Calculated properties

Compound  Space group  Case  Method  Remark  Surface energy [J/m²]
Li2TlAsS4  I-42m, no. 121  (100)-oriented surface, 13.2 Å film  r2SCAN+SOC  doubtful: it includes the strain energy of another functional's geometry  0.3
MgHgZnTe3  Cm, no. 8  (010)-oriented surface, 8.9 Å film  HSEsol  doubtful: it includes the strain energy of another functional's geometry  0.3